Calculated properties

Task: estimate the r²SCAN-D4//ωB97X-D3(BJ) result for the gas-phase dissociation Mo(NtBu)Me → Mo(NtBu) + CH3 (remark: not checked against measurements; a ground state's spin is unsure).
Answer: D_0 3.13 eV

Q: What does PBE0-D3(BJ)//ωB97X-D3(BJ) give for the reaction HfOCl₂(g) → HfCl₂(g) + O(g) (remark: not checked against measurements)?
A: The D_0 is 7.16 eV.

Q: What does ωB97M-V//ωB97X-D3(BJ) give for the reaction SiFCl₂Br(g) → SiFClBr(g) + Cl(g) (remark: not checked against measurements)?
A: The D_0 is 4.81 eV.

Task: estimate the B2GP-PLYP-D3(BJ)//ωB97X-D3(BJ) result for the gas-phase dissociation SiMeCl → SiCl + CH3 (remark: not checked against measurements).
Answer: D_0 3.04 eV